[r2SCAN] Mg2ZrO3 in R-3: energy of formation = -2.8 eV/atom
[r2SCAN] NbCrPt5 in Immm: energy of formation = -0.6 eV/atom
[r2SCANh] SnGe in P21/m: energy of formation = 0.1 eV/atom
[r2SCAN+rVV10] Na4AlNH4 in Imm2: energy of formation = -0.4 eV/atom
[rev-vdW-DF2] PdSiS3 in C2/m: energy of formation = -0.6 eV/atom
[r2SCAN+rVV10] YHfSnN3 in C2/m: energy of formation = -1.3 eV/atom
[r2SCAN] Fe2AlSn in Fm-3m: energy of formation = 0.2 eV/atom
[r2SCAN] Mg2Ti3VN6 in P2/c: energy of formation = -1.6 eV/atom
[r2SCAN+rVV10] CdZnTe2 in P-4m2: energy of formation = -0.5 eV/atom
[r2SCAN] SrNiC in Cm: energy of formation = 0.0 eV/atom
[r2SCAN] K5HfO3N in P4/nmm: energy of formation = -1.4 eV/atom
[r2SCAN+U] MnScTiO5 in Cmc21: energy of formation = -3.1 eV/atom
[r2SCAN] CaMg3Nb5 in I4mm: energy of formation = 0.1 eV/atom
[r2SCAN] Ge2NbO6 in P21/c: energy of formation = -2.1 eV/atom
[r2SCAN] Cd2BeO3 in Pca21: energy of formation = -1.8 eV/atom
[r2SCAN+rVV10] Ag2SnTe3 in Fddd: energy of formation = -0.1 eV/atom
[r2SCAN] Fe3Co2Be in P4/mmm: energy of formation = -0.1 eV/atom
[r2SCAN] LaCu2 in I41/amd: energy of formation = -0.2 eV/atom
[r2SCAN] KBa7Ni8O24 in P-6m2: energy of formation = -1.8 eV/atom
[r2SCAN] NbSiO4 in P21: energy of formation = -2.9 eV/atom
[r2SCAN+rVV10] PNTe in Cmce: energy of formation = 0.0 eV/atom
[r2SCAN+rVV10] ScMgPS in Pnma: energy of formation = -1.6 eV/atom
[r2SCAN+U] Fe2VO4 (vanadium ferrite) in Imma: energy of formation = -1.9 eV/atom
[r2SCAN] Ag2O3 (silver(III) oxide) in Fdd2, spin-restricted: energy of formation = 0.0 eV/atom; vs observed: Ag2O3 (Fdd2): formation enthalpy 33.9 kJ/mol (298 K)